{"formula": "SrAg2Bi2", "sg": "#129", "case": "(100) facet, 7.1 Å thick layer", "xc": "r2SCAN+D4+SOC", "work function [eV]": 3.9}
{"formula": "MgGa2", "sg": "#194", "case": "(0001) facet, 6.8 Å thick layer", "xc": "HSE06", "remark": "doubtful: the cells may differ in a second way, such as a distortion that only some of them made, so their differences needn't come from the stated change", "work function [eV]": 3.7}
{"formula": "ZrPd2In", "case": "thin (110)-oriented layer, ~9 Å thick, outermost In replaced by Mg", "xc": "GGA-PBEsol", "work function [eV]": 3.9}
{"formula": "SnPtO4", "sg": "Cmmm", "case": "(100) surface, 9.8 Å film", "xc": "GGA-PBEsol", "work function [eV]": 7.3}
{"formula": "ordered Sr0.5Ca0.5F", "sg": "#166", "case": "(10-10) facet, 11.8 Å thick layer", "xc": "HSE06", "work function [eV]": 2.7}
{"formula": "Ni2CuAl", "sg": "Pmmm", "case": "(110) surface, 8.2 Å film", "xc": "optPBE-vdW", "work function [eV]": 5.0}
{"formula": "La5FeAg2", "case": "thin (010)-oriented layer, with a thickness of about 12 Å, orientation given in the ordered crystal's own axes", "xc": "vdW-DF3-opt1", "work function [eV]": 3.2}
{"formula": "Hf2ZrC3", "sg": "#139", "case": "(100) facet, 9.8 Å thick layer", "xc": "GGA-PBEsol", "work function [eV]": 3.5}
{"formula": "Ca2AgIn", "case": "(100) film, about 10 Å thick ({110} on the underlying cubic axes), with Sr for the outermost Ca", "xc": "vdW-DF2", "work function [eV]": 3.2}
{"formula": "Ir3Co4Pt", "sg": "#99", "case": "(110) facet, 3.7 Å thick layer", "xc": "GGA-PBEsol", "work function [eV]": 5.3}
{"formula": "Nb4SnC2S", "sg": "#187", "case": "(11-20) facet, 4.9 Å thick layer", "xc": "GGA-PBEsol", "work function [eV]": 3.9}
{"formula": "Hf3Rh2NiGa3", "sg": "#189", "case": "(10-10) facet, 18.4 Å thick layer", "xc": "GGA-PBEsol", "work function [eV]": 4.1}
{"formula": "HfVS2Se2", "sg": "#8", "case": "2D form, 2-layer-thick film", "xc": "optPBE-vdW", "remark": "doubtful", "work function [eV]": 5.9}
{"formula": "TiVW", "sg": "P4/nmm", "case": "(100) surface, 7.7 Å film", "xc": "GGA-PBEsol", "work function [eV]": 3.8}
{"formula": "Ag3Cu2", "sg": "#129", "case": "(101) facet, 11.2 Å thick layer", "xc": "r²SCAN", "work function [eV]": 4.2}
{"formula": "Ti3In2", "sg": "#166", "case": "(10-11) facet, 7.8 Å thick layer", "xc": "HISS", "remark": "doubtful", "work function [eV]": 4.3}
{"formula": "PtCu6", "sg": "#148", "case": "(10-11) facet, 12.9 Å thick layer", "xc": "HSE06", "work function [eV]": 4.3}
{"formula": "Ba8Ca", "sg": "#139", "case": "(100) facet, 12.8 Å thick layer", "xc": "HSE12s", "work function [eV]": 2.3}
{"formula": "La2SnO", "case": "thin (001)-oriented layer, with a thickness of about 9 Å, orientation given in the ordered crystal's own axes", "xc": "r²SCAN", "remark": "doubtful", "work function [eV]": 3.2}
{"formula": "PdAuAg4", "sg": "#12", "case": "(100) facet, 17.0 Å thick layer", "xc": "HSE06", "work function [eV]": 4.1}
{"formula": "Ti3B3N", "sg": "#63", "case": "(001) facet, 6.0 Å thick layer", "xc": "r²SCAN", "work function [eV]": 3.9}
{"formula": "W2MoCo3", "sg": "#25", "case": "(110) facet, 6.4 Å thick layer", "xc": "GGA-PBEsol", "work function [eV]": 5.0}
{"formula": "Zr2TaRh", "sg": "#123", "case": "(110) facet, 7.0 Å thick layer", "xc": "vdW-DF3-opt2", "work function [eV]": 4.3}
{"formula": "Ag7Cu", "sg": "Cmmm", "case": "(100) surface, 11.7 Å film", "xc": "r²SCAN", "work function [eV]": 4.1}
{"formula": "YRuZn2", "sg": "I4/mmm", "case": "(100) surface, 4.0 Å film", "xc": "GGA-PBEsol", "work function [eV]": 2.8}
{"formula": "CaCu2Ge", "sg": "#194", "case": "(10-10) facet, 3.6 Å thick layer", "xc": "HSEsol", "remark": "doubtful", "work function [eV]": 3.2}
{"formula": "Ta2Al", "case": "thin (101)-oriented layer, ~10 Å thick, outermost Al replaced by B", "xc": "HSE06", "work function [eV]": 3.6}
{"formula": "HfPd2Si2", "sg": "#139", "case": "(100) facet, 7.8 Å thick layer", "xc": "LDA", "work function [eV]": 4.9}
{"formula": "In5Sn6", "sg": "#12", "case": "(110) facet, 16.2 Å thick layer", "xc": "GGA-PBEsol", "work function [eV]": 4.1}
{"formula": "PtCu3", "sg": "#139", "case": "(100) facet, 5.6 Å thick layer", "xc": "rev-vdW-DF2", "work function [eV]": 5.2}
{"formula": "AuCrTe2", "sg": "R-3m", "case": "(10-10) surface, 3.4 Å film", "xc": "GGA-PBEsol", "work function [eV]": 5.0}
{"formula": "Sc4PtNi2Au", "sg": "#166", "case": "(10-10) facet, 5.3 Å thick layer", "xc": "GGA-PBEsol", "work function [eV]": 3.4}